Compound & Symmetry & Functional & Result \\
\hline
RbTlCdF4 & I4mm, #107 & r2SCAN with spin–orbit coupling & spin splitting ΔE_VB 3 meV; spin-splitting energy ΔE (CB) 0.00 meV; CB spin-splitting coefficient α 0.09 eV Å \\
ThAs8O18 & C2/c, #15 & r2SCAN with spin–orbit coupling & spin splitting ΔE_VB 0.00 meV; coefficient α of the SOC-induced valence-band spin splitting 0.00 eV Å; spin-splitting energy ΔE (CB) 0.00 meV; CB spin-splitting coefficient α 0.00 eV Å \\
TaNbCo2Sn2 & Pm & r2SCAN with spin–orbit coupling & spin splitting ΔE_VB 0.00 meV; coefficient α of the SOC-induced valence-band spin splitting 0.09 eV Å; spin-splitting energy ΔE (CB) 0.00 meV \\
Cd(C2H6OS)2(SCN)2 & P-1 & r2SCAN with spin–orbit coupling & spin splitting ΔE_VB 0.00 meV; coefficient α of the SOC-induced valence-band spin splitting 0.00 eV Å; spin-splitting energy ΔE (CB) 0.00 meV; CB spin-splitting coefficient α 0.00 eV Å \\
Cs2CdPH & P21/m & r2SCAN with spin–orbit coupling & spin splitting ΔE_VB 0.00 meV; coefficient α of the SOC-induced valence-band spin splitting 0.00 eV Å; spin-splitting energy ΔE (CB) 0.00 meV; CB spin-splitting coefficient α 0.00 eV Å \\
Li2AgBiBr6 & C2, #5 & r2SCAN with spin–orbit coupling & spin splitting ΔE_VB 35 meV; spin-splitting energy ΔE (CB) 110 meV \\
Tl2HgSiTe4 & I-42m, #121 & r2SCAN with spin–orbit coupling & spin splitting ΔE_VB 2 meV; coefficient α of the SOC-induced valence-band spin splitting 0.15 eV Å; spin-splitting energy ΔE (CB) 9 meV \\
RbLiHfF6 & P-31c & r2SCAN with spin–orbit coupling & spin splitting ΔE_VB 0.00 meV; coefficient α of the SOC-induced valence-band spin splitting 0.00 eV Å; spin-splitting energy ΔE (CB) 0.00 meV; CB spin-splitting coefficient α 0.00 eV Å \\